First-principles data

Calculations on gaseous Ga(NHMe)3⁺ (doublet, cation of: tris(methylamido)gallium) with ωB97X-D3(BJ) yield a shortest centre–ligand Ga–N bond distance of 1.781 Å, a center-to-ligand d_max(Ga–N) of 1.992 Å, a smallest angle subtended at gallium by two bonded nitrogen atoms of 109 ° and a θ_max(N–Ga–N) of 141 °.
With r2SCAN+rVV10, we obtain for a surface O atom (bonded to Si, and to In of the adsorbate; accepting an H bond from O; 0.3 Å below the adsorbate-free surface's top heavy atom) beside the adsorbed product of the step O-InMe2* + O3 → O-InMe(CH2-OOOH)* (earlier: InMe3 binds at O-H and loses Me as CH4) on α-cristobalite SiO2(101) with 4.9 single silanols per nm² (coverage 0.61 per nm²) (remark: the product may have lower forms) a bond length d(O-Si) of 1.59 Å, an interatomic distance of the O-In bond (substrate to adsorbate) of 2.11 Å and a H-bond distance as acceptor, measured to the H on the donor O of 1.55 Å.
With r2SCAN, we obtain for Pbcn HfO₂ (epitaxially strained to the (001) plane of the polar phase at -2% biaxial strain, in its own lowest-energy orientation) (remark: not checked against measurements) an energy relative to the polar orthorhombic Pca2_1 film of -15.3 meV per formula unit.
With ωB97M-V//ωB97X-D3(BJ), we obtain for the gas-phase dissociation Fe(CO)3(OH2)⁻ (in loosely held pieces) → Fe(CO)2(OH2)⁻ (as loosely held pieces) + CO (remark: not checked against measurements; the double hybrid and the other functionals disagree; a ground state's spin is unsure; spin-contaminated) a ΔE of dissociation at 0 K of 1.56 eV.
With r2SCAN+rVV10, we obtain for wurtzite GaN alloyed with In at 4.17% of the cation sites (stress-free, Ga₄₆In₂N₄₈ SQS supercell, one configuration) (remark: not checked against measurements) a kt² of 1.8 %.
With r2SCAN+rVV10, we obtain for wz-GaN:Mg,Ti with 25% Mg and 25% Ti as percentages of all cation sites (0 GPa, Ga₂₄Mg₁₂Ti₁₂N₄₈ quasirandom supercell, single configuration, one polar domain) a clamped-ion e33 of -0.88 C m⁻², an e33, ionic part of 2.24 C m⁻² and a C33 (clamped-ion) of 368 GPa.
With B2GP-PLYP-D3(BJ)//ωB97X-D3(BJ), we obtain for gaseous InCl2(NSi2H6) (name: dichloro(disilylamido)indium) (remark: not checked against measurements; the ion is at best metastable) an IE_ad of 9.21 eV.
Calculations on a Se vacancy near the interface of amorphous HfO2 on monolayer WSe2 (interface 1, 1.6 Å into the single-layer WSe₂, bonded to 3 W) with HISS (remark: one site in one model; the same calculation in HSE06 missed its lab check) yield an E(0/-1) − E_v, 1L-WSe₂ of 1.04 eV and an E(-1/-2) − E_v, 1L-WSe₂ of 1.73 eV.
Calculations on the reaction Ti(N(CH3)2)2(NH3)* → Ti(HN(CH3)2)(N(CH3)2)(NH2)* on N/Ti-terminated TiN(100) with harmonic transition-state theory on RPBE//rev-vdW-DF2 yield a lg(k_fwd/s⁻¹) at 200 °C of 6.8, a lg(k_fwd/s⁻¹) at 300 °C of 7.9, a lg(k_fwd/s⁻¹) at 400 °C of 8.7 and a log10 of the reverse rate coefficient in s⁻¹ at 300 °C of 6.3.
With rev-vdW-DF2//r2SCAN+rVV10, we obtain for the reaction Cu(CH3COO)2* → Cu(CH3COO)2(g) at the added Cu atom (originally bonded to 3 Cu) on Cu(111) with an adatom (1.37 nm² cell) (remark: not checked against measurements) an etch product desorption energy of 2.23 eV.
Calculations on C on Si's site next to interstitial F in diamond cubic Si in Fd-3m (charge 0, spin 1/2, about Cs symmetry, nucleus: Si with 4 Si at 2.35 to 2.39 Å, 5.14 Å from the atom with the most spin) with DD-PBE0 on HSE06 geometries (remark: this charge is never the stable one; probably depends on the cell's size; the isotropic part lacks core polarization) yield a ²⁹Si a_iso of -46.6 MHz and a ²⁹Si anisotropic hyperfine parameter b (with A∥ = a + 2b) of -1.66 MHz.
Calculations on the gas-phase ion-pair formation e⁻ + TiF3(OH) → TiF3⁺ + OH⁻ + e⁻ with CCSD(T)//ωB97X-D3(BJ) (remark: not checked against measurements) yield a reaction threshold energy from thermochemistry at 0 K of 12.28 eV.
Calculations on B4 Al₀.₇₅Sc₀.₂₅N with 8.33% P occupancy of the anion site (stress-free, Al₃₆Sc₁₂P₄N₄₄ SQS supercell, one configuration) with PBEsol (remark: not checked against measurements) yield an a-axis lattice constant of 3.295 Å and a unit-cell parameter c of 5.027 Å.
With PBEsol, we obtain for rutile TiO₂ with 1 Ti replaced by Mg and 1 oxygen vacancy in a supercell of 8 formula units ((110) film, biaxial strain η = 0%, minimum-energy configuration among those sampled, Cm space group, ideal rutile coordinates with a ≤ b, single domain, strain-clamped, at 0 K) (remark: the same calculation in r2SCAN+rVV10 missed its lab check; for one orientation of the dopants; the cell is polar, so this may be a frozen ferroelectric's response; undoped rutile TiO2 comes out much too soft) a Tr(ε_static)/3 of 105, an out-of-plane static dielectric constant of 75.3, an ε_s along a of 88.6, a static dielectric tensor component ε_bb of 88.6 and a c-axis static κ of 137.
With r2SCAN+rVV10, we obtain for antipolar orthorhombic (Pbca) HfO2 with Al on 6.25% of the cation sites, Ce on 3.12% of the cation sites and compensating vacancies on 1.56% of the O sites (stress-free, one quasi-random Hf29Al2CeO63 cell) an effective coordination number of Al of 5.7, a mean Al bond length of 1.976 Å, an effective coordination number of Hf of 6.7, a mean Hf bond length of 2.126 Å, an effective coordination number of Ce of 6.2 and a mean Ce bond length of 2.263 Å.
Calculations on rutile TiO2 ((111) film at +3% biaxial strain, space group Cc, the ideal rutile cell's axes a ≤ b) with PBEsol (remark: not checked against measurements) yield an a-axis lattice constant of 4.692 Å, a lattice constant b of 4.692 Å, a c-axis length of 2.940 Å, a V/f.u. of 32.33 Å^3 and a max(abs(α − 90°), abs(β − 90°), abs(γ − 90°)) of 1.8 °.